Computed values

formula  case  functional  remark  result
Cu (fcc) sigma-9 (221)[11̄0] symmetric tilt boundary containing C  preferred segregation site, areal solute density 1/0.77 nm⁻²  r2SCAN  -  shortest C-Cu distance from the solute 1.97 Å; Bader charge of the C solute -1.01 e; Voronoi volume of the C solute 8.1 Å³
C at the coincidence boundary between Cu (111) and hexagonal wurtzite AlN (0001) terminated by Al  minimum-energy site, areal solute density 1/0.72 nm⁻², commensurate 13:9 surface cells, θ = 13.9°, ε(AlN) = -2.2%, -2.2%  r2SCAN  an idealized interface, with no sites tried inside the AlN  shortest C-Cu distance from the solute 1.89 Å; shortest C-Al distance from the solute 2.12 Å; Bader charge of the C solute -1.71 e; Hirshfeld magnetic moment of the C solute 0.00 μB; Voronoi volume of the C solute 8.9 Å³